DFT results

Calculations on CaNb2O6Sr (space group Imm2) with SevenNet-l3i5 (machine-learned potential) yield a wavenumber of the lowest-lying optical phonon at the Brillouin zone centre (negative if imaginary) of 47.75 cm⁻¹.